Calculated properties

We ran MACE-MPA-0 (machine-learned potential) on rhombohedral AlIn3Ge4O14 (space group R-3m, rhombohedral) and found that its isotropic shear modulus μ (Hill approximation) is 59.38 GPa, its E_Hill is 161.1 GPa, its highest phonon frequency at q = 0 for the cell used in the calculation is 781.7 cm⁻¹, its isotropic Poisson ratio (VRH) is 0.356, its v_L (polycrystal) is 6.482 km/s and its v_t (polycrystal) is 3.061 km/s.

We ran PET-MAD-S 1.6+D3(BJ) (machine-learned potential) on Zn3Ga2Sn3N8 (space group P-4) and found that its isotropic shear modulus μ (Hill approximation) is 76.10 GPa, its E_Hill is 196.7 GPa, its elastic modulus C11 is 212.5 GPa, its elastic modulus C12 is 131.3 GPa, its elastic modulus C13 is 130.6 GPa and its elastic modulus C33 is 212.3 GPa.

When CsRbH2Br4 (space group I422) is calculated with PET-OMat-S (machine-learned potential), the isotropic shear modulus μ (Hill approximation) is 4.72 GPa, the E_Hill is 12.13 GPa, the elastic modulus C11 is 15.59 GPa, the elastic modulus C12 is 9.50 GPa, the elastic modulus C13 is 5.21 GPa and the elastic modulus C33 is 14.70 GPa.

We ran PET-OMat-S (machine-learned potential) on cubic La6In2CN (space group Fm-3m, cubic) and found that its isotropic shear modulus μ (Hill approximation) is 40.28 GPa, its E_Hill is 98.32 GPa, its highest phonon frequency at q = 0 for the cell used in the calculation is 346.8 cm⁻¹, its formation energy referenced to the Pm-3m phases of La3InN and La3InC is -4.012 meV/atom, its isotropic Poisson ratio (VRH) is 0.220 and its v_L (polycrystal) is 4.173 km/s.

When orthorhombic V4Mo2MnFe (space group Pmm2, orthorhombic) is calculated with DFT-PBEsol, the isotropic shear modulus μ (Hill approximation) is 102.8 GPa, the E_Hill is 271.0 GPa, the highest phonon frequency at q = 0 for the cell used in the calculation is 321.9 cm⁻¹, the formation energy referenced to the Pmma phases of V2MoMn and V2MoFe is -3.745 meV/atom, the isotropic Poisson ratio (VRH) is 0.318 and the v_L (polycrystal) is 6.832 km/s.

When orthorhombic Y7Pd2Se2 (space group Imm2, orthorhombic) is calculated with MACE-MPA-0 (machine-learned potential), the isotropic shear modulus μ (Hill approximation) is 27.51 GPa, the E_Hill is 72.14 GPa, the isotropic Poisson ratio (VRH) is 0.311, the v_L (polycrystal) is 4.154 km/s, the v_t (polycrystal) is 2.174 km/s and the Θ_D (elastic) is 245.2 K.

We ran PET-OMat-S (machine-learned potential) on Ta8Ag3Au (space group P1) and found that its isotropic shear modulus μ (Hill approximation) is 48.92 GPa, its E_Hill is 132.4 GPa, its highest phonon frequency at q = 0 for the cell used in the calculation is 171.8 cm⁻¹, its formation energy referenced to the C2/m phases of Ta2Au and Ta2Ag is -2.101 meV/atom, its isotropic Poisson ratio (VRH) is 0.354 and its v_L (polycrystal) is 3.797 km/s.

When monoclinic CaTi2WO8 (space group C2/m, monoclinic) is calculated with PET-OMAD-S (machine-learned potential) (remark: doubtful: it relaxed to a cell whose proportions differ from the given one's by over 8%), the isotropic shear modulus μ (Hill approximation) is 60.66 GPa, the E_Hill is 151.6 GPa, the isotropic Poisson ratio (VRH) is 0.249, the v_L (polycrystal) is 5.837 km/s, the v_t (polycrystal) is 3.373 km/s and the Θ_D (elastic) is 492.2 K.

We ran DFT (r2SCAN) on trigonal SrSiBi2O8 (space group P-3, trigonal) (remark: doubtful: the cell is unstable against strain in DFT) and found that its isotropic shear modulus μ (Hill approximation) is 15.00 GPa, its E_Hill is 41.05 GPa, its elastic modulus C11 is 88.46 GPa, its elastic modulus C12 is 46.46 GPa, its elastic modulus C13 is 32.95 GPa and its elastic modulus C33 is 71.08 GPa.

When tetragonal Mg4GaSn (space group P4/mmm, tetragonal) is calculated with PET-OMat-S (machine-learned potential), the isotropic shear modulus μ (Hill approximation) is 20.03 GPa, the E_Hill is 51.54 GPa, the elastic modulus C11 is 67.44 GPa, the elastic modulus C12 is 23.37 GPa, the elastic modulus C13 is 28.70 GPa and the elastic modulus C33 is 66.40 GPa.

When rhombohedral AsP3 (space group R3, rhombohedral) is calculated with hybrid DFT (HSE06), the isotropic shear modulus μ (Hill approximation) is 26.06 GPa, the E_Hill is 65.03 GPa, the elastic modulus C11 is 80.91 GPa, the elastic modulus C12 is 25.14 GPa, the elastic modulus C13 is 30.29 GPa and the elastic modulus C33 is 56.68 GPa.

We ran PET-OMAD-S+D3(BJ) (machine-learned potential) on monoclinic WMo2SSe5 (space group Cm, monoclinic) and found that its isotropic shear modulus μ (Hill approximation) is 47.41 GPa, its E_Hill is 117.3 GPa and its isotropic Poisson ratio (VRH) is 0.238.

We ran PET-OMat-S (machine-learned potential) on rhombohedral Co3Sn4 (space group R-3m, rhombohedral) and found that its isotropic shear modulus μ (Hill approximation) is 36.09 GPa, its E_Hill is 96.15 GPa, its elastic modulus C11 is 124.5 GPa, its elastic modulus C12 is 65.38 GPa, its elastic modulus C13 is 88.22 GPa and its elastic modulus C33 is 135.9 GPa.

We ran PET-MAD-S 1.6 (machine-learned potential) on CaIn2SnBi2 (space group Pmc21) (remark: doubtful: it relaxed to a cell whose proportions differ from the given one's by over 8%) and found that its isotropic shear modulus μ (Hill approximation) is 8.94 GPa, its E_Hill is 24.62 GPa, its isotropic Poisson ratio (VRH) is 0.377, its v_L (polycrystal) is 2.488 km/s, its v_t (polycrystal) is 1.105 km/s and its Θ_D (elastic) is 118.8 K.

We ran SevenNet-l3i5 (machine-learned potential) on orthorhombic V6Cr5Al (space group Immm, orthorhombic) and found that its isotropic shear modulus μ (Hill approximation) is 59.41 GPa, its E_Hill is 163.6 GPa and its isotropic Poisson ratio (VRH) is 0.377.

We ran SevenNet-0 (machine-learned potential) on monoclinic RuRh4 (space group C2/m, monoclinic) and found that its isotropic shear modulus μ (Hill approximation) is 55.42 GPa, its E_Hill is 154.6 GPa, its elastic modulus C11 is 338.3 GPa, its elastic modulus C12 is 209.1 GPa, its elastic modulus C13 is 193.1 GPa and its elastic modulus C33 is 337.8 GPa.

We ran PET-OMat-S (machine-learned potential) on tetragonal Ta3NbSn8 (space group P422, tetragonal) and found that its isotropic shear modulus μ (Hill approximation) is 40.54 GPa, its E_Hill is 105.0 GPa, its highest phonon frequency at q = 0 for the cell used in the calculation is 227.2 cm⁻¹, its formation energy referenced to the I4/mcm phases of TaSn2 and NbSn2 is 2.252 meV/atom, its isotropic Poisson ratio (VRH) is 0.294 and its v_L (polycrystal) is 3.809 km/s.

We ran PET-OMat-S (machine-learned potential) on monoclinic Y3Sc3P2As3Sb (space group Cm, monoclinic) and found that its isotropic shear modulus μ (Hill approximation) is 46.45 GPa, its E_Hill is 115.9 GPa, its highest phonon frequency at q = 0 for the cell used in the calculation is 299.8 cm⁻¹, its formation energy referenced to the C2/m phases of Sc6P2As3Sb and Y6P2As3Sb is 23.78 meV/atom, its isotropic Poisson ratio (VRH) is 0.247 and its v_L (polycrystal) is 5.319 km/s.

When tetragonal La2Au3GaAl4 (space group P-4m2, tetragonal) is calculated with PET-MAD-S 1.6 (machine-learned potential), the isotropic shear modulus μ (Hill approximation) is 39.02 GPa, the E_Hill is 102.8 GPa, the elastic modulus C11 is 146.2 GPa, the elastic modulus C12 is 47.97 GPa, the elastic modulus C13 is 77.71 GPa and the elastic modulus C33 is 152.6 GPa.

We ran MACE-MPA-0 (machine-learned potential) on monoclinic RhPt2Cu2Ni3 (space group C2/m, monoclinic) and found that its isotropic shear modulus μ (Hill approximation) is 81.99 GPa, its E_Hill is 216.4 GPa, its highest phonon frequency at q = 0 for the cell used in the calculation is 252.9 cm⁻¹, its formation energy referenced to the I4/mmm phases of RhPt2Cu5 and RhPt2Ni5 is 3.774 meV/atom, its isotropic Poisson ratio (VRH) is 0.320 and its v_L (polycrystal) is 4.912 km/s.

When monoclinic Y4SbBi3 (space group P2/c, monoclinic) is calculated with hybrid DFT (HSE06), the isotropic shear modulus μ (Hill approximation) is 36.33 GPa, the E_Hill is 90.60 GPa and the isotropic Poisson ratio (VRH) is 0.247.

We ran DFT-PBEsol on monoclinic Sr4Al2Ge2AsP (space group Pm, monoclinic) and found that its isotropic shear modulus μ (Hill approximation) is 20.05 GPa, its E_Hill is 50.28 GPa, its highest phonon frequency at q = 0 for the cell used in the calculation is 456.0 cm⁻¹, its formation energy referenced to the P21/m phases of Sr2AlGeP and Sr2AlGeAs is 0.538 meV/atom, its isotropic Poisson ratio (VRH) is 0.254 and its v_L (polycrystal) is 3.969 km/s.

We ran DFT (r2SCAN) on M'-type LuTaO4 and found that its isotropic shear modulus μ (Hill approximation) is 75.84 GPa, its E_Hill is 194.5 GPa, its isotropic Poisson ratio (VRH) is 0.282, its v_L (polycrystal) is 5.072 km/s, its v_t (polycrystal) is 2.793 km/s and its Θ_D (elastic) is 405.3 K.

We ran rVV10 on monoclinic Ga4Se3S (space group Cm, monoclinic) and found that its isotropic shear modulus μ (Hill approximation) is 18.46 GPa, its E_Hill is 46.46 GPa, its formation energy referenced to the R3m phases of GaSe and GaS is 5.392 meV/atom and its isotropic Poisson ratio (VRH) is 0.258.

When BaAgO2 (space group Cmmm) is calculated with MACE-MPA-0 (machine-learned potential), the isotropic shear modulus μ (Hill approximation) is 42.42 GPa, the E_Hill is 107.1 GPa, the elastic modulus C11 is 169.8 GPa, the elastic modulus C12 is 64.34 GPa, the elastic modulus C13 is 31.37 GPa and the elastic modulus C33 is 109.5 GPa.

We ran DFT-PBEsol on Cs2U2O6BrCl (space group Pm) and found that its isotropic shear modulus μ (Hill approximation) is 13.92 GPa, its E_Hill is 35.07 GPa, its highest phonon frequency at q = 0 for the cell used in the calculation is 846.5 cm⁻¹, its formation energy referenced to the P21/m phases of CsUO3Cl and CsUO3Br is 0.838 meV/atom, its isotropic Poisson ratio (VRH) is 0.259 and its v_L (polycrystal) is 2.733 km/s.

When trigonal Y3As2Bi (space group P-3m1, trigonal) is calculated with SevenNet-0 (machine-learned potential), the isotropic shear modulus μ (Hill approximation) is 27.27 GPa, the E_Hill is 71.50 GPa, the elastic modulus C11 is 93.09 GPa, the elastic modulus C12 is 39.24 GPa, the elastic modulus C13 is 51.52 GPa and the elastic modulus C33 is 98.85 GPa.

When tetragonal BiTeS2O (space group P4/nmm, tetragonal) is calculated with MACE-MPA-0 (machine-learned potential), the isotropic shear modulus μ (Hill approximation) is 18.18 GPa, the E_Hill is 48.84 GPa, the elastic modulus C11 is 114.1 GPa, the elastic modulus C12 is 74.62 GPa, the elastic modulus C13 is 35.02 GPa and the elastic modulus C33 is 42.08 GPa.

When tetragonal Zr4PtCu (space group I422, tetragonal) is calculated with EAM (force field), the isotropic shear modulus μ (Hill approximation) is 20.92 GPa, the E_Hill is 59.29 GPa, the elastic modulus C11 is 132.4 GPa, the elastic modulus C12 is 126.3 GPa, the elastic modulus C13 is 100.0 GPa and the elastic modulus C33 is 158.5 GPa.

When monoclinic Bi3SbS2Te4 (space group Pm, monoclinic) is calculated with rVV10, the isotropic shear modulus μ (Hill approximation) is 17.80 GPa, the E_Hill is 44.80 GPa and the isotropic Poisson ratio (VRH) is 0.258.

When rhombohedral Zn2Pt3Si (space group R-3m, rhombohedral) is calculated with PET-OMAD-S (machine-learned potential), the isotropic shear modulus μ (Hill approximation) is 56.73 GPa, the E_Hill is 154.2 GPa, the elastic modulus C11 is 282.5 GPa, the elastic modulus C12 is 129.7 GPa, the elastic modulus C13 is 122.8 GPa and the elastic modulus C33 is 323.6 GPa.

When orthorhombic Co4Pt3Ni (space group Immm, orthorhombic) is calculated with MACE-MPA-0 (machine-learned potential), the isotropic shear modulus μ (Hill approximation) is 104.7 GPa, the E_Hill is 272.6 GPa, the isotropic Poisson ratio (VRH) is 0.301, the v_L (polycrystal) is 5.105 km/s, the v_t (polycrystal) is 2.723 km/s and the Θ_D (elastic) is 385.9 K.